compound	case	theory	remark	largest change in C-H bond length on adsorption [Å]
RuCp2 adsorbed on bare C54-TiSi2(001)	coverage 0.64 per nm², intact	r²SCAN+rVV10	partly dissociated, with a bond stretched by over 18%; the thin slab distorts; the surface is metastable, as it has a lower form; a bond of the surface opens	0.026